DFT results

We ran DFT-r2SCAN on GaZn$_6$Mg [Pmm2] and found that its wavelength (dip in reflectance) is 570 nm and its reflectance (dip in reflectance) is 78 %.